When the reaction SiH2I2(g) → SiH2I* + I* (dissociative adsorption) at two bonded surface atoms (bare Ge and bare Ge) on H-covered Ge(110) surface, apart from the reacting sites (1.36 nm² supercell) is calculated with r2SCAN+rVV10, the new Si-Ge bond length in the product is 2.40 Å and the new I-Ge bond length in the product is 2.58 Å. When an N atom (bonded to 5 Ti at 2.03 to 2.22 Å; in the electrode's outer plane) in a stack of TiN(001)/monoclinic HfO<sub>2</sub>(010)/TiN(001) capacitor with excess oxygen (3.7 atoms/nm²) is calculated with DFT-r2SCAN (remark: one small model of the interface), the net atomic charge of N from Bader analysis of the ground state is -1.68 e. When the gas-phase dissociative ionization e⁻ + AlMe(OtBu) → AlMe + OtBu⁺ (rearranged) + 2 e⁻ is calculated with CCSD(T)//ωB97X-D3(BJ) (remark: not checked against measurements), the thermodynamic energy threshold E<sub>thr</sub> at 0 K is 9.39 eV. When a bilayer of MoSSe (Se-Mo-S from the bottom) on WSe2 with its upper layer shifted 5/12 of the cell's long diagonal from AbA AbA stacking (sites lettered from the bottom, anions in capitals, strained to a common lattice, AbA BcB is at 1/3) is calculated with r2SCAN+rVV10 (remark: not checked against measurements), the energy difference ΔE with respect to the AbA BcB stacking order is 7.92 meV per unit cell, the perpendicular distance between facing atomic planes of neighbouring layers is 3.352 Å and the potential step (top vacuum minus bottom vacuum) is -786.3 mV. When a Ti interstitial defect (Ti<sub>i</sub>) in zinc indium gallium oxide ZnInGaO<sub>4</sub> (R3m, No. 160) is calculated with r2SCAN with HSE06 band edges (remark: a lower state may be missing; the guest may have taken a host atom's site; a further charge may be stable), the q<sub>max</sub> (stable charge states) is 4 e. When Si-terminated TiSi(210) (lattice constants b < c < a) with adsorbed CH<sub>2</sub> is calculated with RPBE//rev-vdW-DF2 (remark: the same calculation in rev-vdW-DF2 missed its lab check), the formation energy with CH<sub>4</sub>(g) and H<sub>2</sub>(g) as reference states is 1.15 eV. We ran HSE06 on r2SCAN geometries on an O atom (bonded to 1 In, 1 Ga and 1 Zn; 3.43 Å from the defect) at interstitial H (charge -1; as a hydroxyl; nearest metals Zn at 2.6 Å, In at 2.7 Å, In at 2.8 Å, In at 3.0 Å and Ga at 3.2 Å) in amorphous In-Ga-Zn-O (In:Ga:Zn = 2:2:1) (remark: such values missed their lab check; a learned potential made the glass; metals trap two of the electrons, and in HSE06 such forms are almost never as stable as charge +1; includes a lasting rearrangement of the glass) and found that its C_Q(¹⁷O) is 5.04 MHz. We ran r2SCAN+rVV10 on rescaled PBEsol geometries on a foreign W atom on the (111) crystal face of Cu (Fm-3m, No. 225) (unreconstructed stepped (332) surface with 11.7 Å wide terraces separated by close-packed, {111}-microfaceted B steps, one W every 7.6 Å along the step direction) (remark: not checked against measurements) and found that its step binding energy (most stable step site vs. most stable terrace site, positive if the step is favored) is 0.51 eV, its change in step formation energy per unit length when W moves from a terrace site to a step site is -67 meV/Å, its log₁₀ of the step/terrace Boltzmann population ratio per site at 25 °C (lowest-energy site of each, dilute limit) is 8.6, its log₁₀ of the step/terrace Boltzmann population ratio per site at 200 °C (lowest-energy site of each, dilute limit) is 5.4 and its log₁₀ of the step/terrace Boltzmann population ratio per site at 400 °C (lowest-energy site of each, dilute limit) is 3.8. When an inhibitor layer of hexafluoroacetylacetone (enol) (bound by Hhfac + OH* → C5HO2F6* + H2O) on methylated amorphous SiO<sub>2</sub> with 2.8 Si-CH<sub>3</sub>/nm² and 1.4 OH/nm² (model of SiOCH) (surface cell area 1.45 nm²) is calculated with rev-vdW-DF2//r2SCAN+rVV10 (remark: r2SCAN+rVV10 missed its lab check on layers' densities and losses; another form might fill its gaps; one patch of a glass that a learned potential made; the slab may have a lower form; this layer may not form), the ΔE<sub>rxn</sub> per added molecule, 0 → 0.7 nm⁻² is 0.21 eV and the ΔE<sub>rxn</sub> per added molecule, 0.7 → 1.4 nm⁻² is 1.07 eV. We ran r2SCAN+rVV10 on a single Ru adatom on a coherently strained Nb bilayer on a substrate of W(110) (remark: the added element's arrangement is assumed) and found that its shortest distance to an Nb atom at the transition state of the lowest-barrier hop is 2.35 Å, its height h at the TS of the most favorable hop, above the top atom of the clean surface is 1.77 Å, its Bader charge at the transition state for the most favourable hop is -0.84 e and its absolute value of the Hirshfeld-projected spin moment on the adatom, easiest-hop TS is 0.00 μ_B. When the polar Pca2₁ phase of ZrO<sub>2</sub> with 3.12 cat.% Ca and compensating vacancies on 1.56% of O sites ((111) film, -3% biaxial strain, Zr<sub>31</sub>CaO<sub>63</sub> SQS cell, homogeneous polarization switching via Pbcm with O crossing the cation planes) is calculated with DFT-PBEsol (remark: not checked against measurements), the energy barrier for polarization reversal is 112.5 meV per formula unit, the energy offset of the reversed-polarization state from the starting state, without dopant migration is 0.8 meV per formula unit and the spontaneous polarization P<sub>s</sub> (half the switched charge along c) is 64.5 μC/cm2. When vanadium (V, which isn't a vacancy) on Si's site in diamond cubic Si (Fd-3m) (charge 0, spin 1/2, about D2d symmetry, nucleus: Si with 4 Si at 2.35 to 2.36 Å, 3.88 Å from the atom with the most spin, mean of 8 alike) is calculated with DD-PBE0 on HSE06 geometries (remark: the ground state is unsure; sensitive to the k-mesh; the isotropic part lacks core polarization), the isotropic hyperfine constant a(²⁹Si) is -16.0 MHz and the ²⁹Si anisotropic HFCC A<sub>aniso</sub> (A∥ = A<sub>iso</sub> + 2A_aniso) is 0.23 MHz.